Computed values

formula & space group & theory & Fröhlich coupling constant for electrons & large-polaron binding energy E$_{p}$ (electrons) [meV] & phonon-renormalised electron mass (Fröhlich polaron) [m0] & static dielectric constant used in the polaron calculation & average LO phonon energy [meV] \\
\hline
SbO(AsO$_{4}$) & C2/c & r²SCAN+rVV10 & 1.72 & 113.7 & 0.601 & 8.0 & 65 \\